Task: estimate the DFT (PBEsol) result for In6AlP5As2 in R3m (-1.5% biaxial strain in the (0001) plane).
Answer: lattice constant a 4.090 Å, c-axis lattice parameter 72.00 Å, density 4.875 g/cm3, average nearest-neighbor distance ⟨dNN⟩ 2.511 Å, minimum distance from In to its nearest neighbors 2.522 Å and largest In–ligand distance in the first coordination shell 2.619 Å

Task: estimate the DFT (PBE) result for orthorhombic Ti₂HfN₃ in Immm, no. 71.
Answer: lattice constant a 3.088 Å, b lattice parameter 4.359 Å, c-axis lattice parameter 9.259 Å, density 8.427 g/cm3, average nearest-neighbor distance ⟨dNN⟩ 2.148 Å and minimum distance from Ti to its nearest neighbors 2.132 Å

Q: What does DFT (PBEsol) give for Ba2ScNbO6 in P4/mmm (-3% biaxial strain in the (001) plane)?
A: The lattice constant a is 3.970 Å, the c-axis lattice parameter is 8.429 Å, the density is 6.355 g/cm3, the average nearest-neighbor distance ⟨dNN⟩ is 2.137 Å, the minimum distance from Ba to its nearest neighbors is 2.774 Å and the largest Ba–ligand distance in the first coordination shell is 3.021 Å.

Task: estimate the DFT (PBEsol) result for rhombohedral Ge₉Si in R3m, no. 160 (-1.5% biaxial strain in the (0001) plane).
Answer: lattice constant a 3.932 Å, c-axis lattice parameter 49.11 Å, density 5.164 g/cm3, average nearest-neighbor distance ⟨dNN⟩ 2.415 Å, minimum distance from Ge to its nearest neighbors 2.396 Å and largest Ge–ligand distance in the first coordination shell 2.456 Å